DFT results

With PBEsol, we obtain for rhombohedral Mg4Zn2In in R-3m (on the lattice of Mg4Au2In) a density of states within about 0.2 eV of the Fermi level of 0.376 states/eV per atom. Calculations on NaAlVO4 in I-4 with r2SCAN yield a magnetic moment of 0.14 μB/atom. With PBEsol, we obtain for MnSbO2I in P21/m (remark: not the ground state) a bulk modulus of 41 GPa. With vdW-DF2, we obtain for tetragonal LaAgOSe in P4/nmm (-1% uniaxial strain along [001]) a calculated smallest direct gap of 1.066 eV. Calculations on rhombohedral Ag3TiF7 in R3m (+2% uniaxial strain along [11-20], other dimensions held) with HSE12s yield a calculated smallest direct gap of 3.925 eV. Calculations on CaY2Cu in P4/mmm with PBEsol yield an elastic Debye temperature of 240.1 K. With HSE12+SOC, we obtain for tetragonal Ba2IrO4 in I4/mmm (+1% biaxial strain in the (110) plane) a volume of 15.4 Å³/atom. Calculations on monoclinic AgGaSe2O8 in C2/m (-2% biaxial strain in the (001) plane) with r2SCAN+D3(BJ)-ATM yield a lowest optical phonon at the zone centre (negative if imaginary) of 53.89 cm⁻¹, a mean electronic relative permittivity of 3.333 and a long-wavelength refractive index (mean over directions) of 1.826. With PET-OMat-S (machine-learned potential), we obtain for rhombohedral NbPdS2 in R-3m a lowest optical phonon at the zone centre (negative if imaginary) of 75.62 cm⁻¹. With PBEsol, we obtain for monoclinic Mg2Hg4Se5S in Cm (+1.5% biaxial strain in the (100) plane, other dimensions held) a lowest optical phonon at the zone centre (negative if imaginary) of 25.18 cm⁻¹. With MACE-MPA-0 (machine-learned potential), we obtain for tetragonal Sr2MgZnN in P4/mmm a formation energy of -0.36 eV/atom. Calculations on trigonal Ti2N in P-3m1 with r2SCAN yield a resistivity times mean free path, ρλ (in the basal plane) of 9.317 10⁻¹⁶ Ω m² and a resistivity times mean free path, ρλ (along c) of 7.695 10⁻¹⁶ Ω m². Calculations on PtSSe in C2/m with r2SCAN+D3(BJ) yield a lattice constant a of 11.48 Å, a lattice constant b of 3.601 Å, a lattice constant c of 6.245 Å, a density of 7.980 g/cm³, a mean distance to the nearest neighbour of 2.423 Å and a β of the conventional cell of 99.30 °. Calculations on trigonal Ba2H3Br in P-3m1 (+3% shear strain between [11-20] and [1-100]) with evGW@r2SCAN yield a calculated band gap of 4.59 eV. Calculations on In3BPSb3 in R3m with PET-OMat-S (machine-learned potential) (remark: without LO-TO splitting) yield a highest zone-center phonon of 510 cm-1. With PBEsol, we obtain for triclinic Hg2Zn3CdSe6 in P1 a shear modulus (Hill average) of 20.50 GPa, a Young's modulus (Hill average) of 54.96 GPa, a highest zone-centre vibration of the computed cell of 217.6 cm⁻¹, an energy of mixing from HgZn2Se3 and HgCd2Se3 in the Cc structure of 4.765 meV/atom, a Poisson's ratio (Hill average) of 0.341 and a longitudinal speed of sound in a polycrystal of 3.617 km/s.